Computed values

1. 4H-SiC, Fe dopant on a Si site, Si(h) site, total magnetization 4 μ_B (q = 0) and 5 μ_B (q = -1): DD-r2SCAN (remark: such barriers missed their lab check, and real ones can be far lower) hole capture barrier from Marcus theory (initial charge state -1) 0.48 eV